DFT results

Crystal; Symmetry; Theory; Remark; Enthalpy of formation [eV per atom]
HgZn2S2Te; No. 156; r2SCAN; -; -0.54
KTaN2; I-42d; r2SCAN; -; -1.14
Zn2Pb2AsP2Sb; No. 5; r2SCAN+rVV10; -; -0.03
VIr; No. 141; PBEsol; -; -0.44
BaAuSn2Ge; No. 107; WC; -; -0.56
Ba2Sc2Si2O; No. 139; r2SCAN; -; -1.43
Sn3Ge3SiC; No. 6; HSE06; doubtful: it includes the strain energy of another functional's geometry; 0.48
GaAlNAs; Pmn21; vdW-DF3-opt2; -; -0.59
AuBiS2; No. 166; PET-OMAD-S (machine-learned potential); -; -0.20
WMoSi2; P-6m2; SCAN; -; -0.11
Au4In2SnBi3Sb2; I-42m; r2SCAN; -; -0.01
VIrCo; No. 194; RPA@r2SCAN; -; -0.36
SnZn4Te5; P3m1; r2SCAN; -; -0.43
CaMg3Zn; No. 107; r2SCAN; -; -0.06
AuCuGa2O4; P-6m2; RPA@r2SCAN; -; -1.45
Na2AcYTe4; No. 10; rVV10; doubtful: it includes the strain energy of another functional's geometry; -1.33
Ti2Ge; No. 189; vdW-DF2; -; -0.42
CuAlSn; F-43m; PBEsol; -; -0.08
Hf2Pb; No. 139; PET-OMat-S (machine-learned potential); -; -0.04
CaMgIn2; No. 225; MS2; doubtful: it includes the strain energy of another functional's geometry; -0.33
IrPt3Sn8; No. 221; PBEsol; -; -0.45
Ta3Nb3Pt2; No. 155; HSE06; doubtful: it includes the strain energy of another functional's geometry; -0.52
AuPbBi; No. 156; HSE06; doubtful: it relaxed to a cell whose proportions differ from the given one's by over 8%; -0.02
Cd3Mg3S5Te; P3m1; r2SCAN+D4; doubtful: it includes the strain energy of another functional's geometry; -1.18